{"compound": "Cl/Si(111) (initially one Cl atop each surface Si) with 0.9 × 10¹⁴ cm⁻² of the Cl replaced by F", "system": "recoil ejection of F from the surface, F coordinated to 1 Si of the surface and sitting 0.46 Å below the top atom, one run after a 6.7 eV kick straight out along the normal, lateral cell area 1.15 nm², 0 K", "method": "r2SCAN molecular dynamics", "magnetic moment within the F's atomic spheres (at 6.87 fs) [μB]": 0.00, "magnetic moment within the F's atomic spheres (at 15.3 fs) [μB]": 0.00, "magnetic moment within the F's atomic spheres (at 24.22 fs) [μB]": 0.00, "magnetic moment within the F's atomic spheres (at 37.98 fs) [μB]": 0.48, "magnetic moment within the F's atomic spheres (at 55.1 fs) [μB]": 0.53, "magnetic moment within the F's atomic spheres (at 71.22 fs) [μB]": 0.56}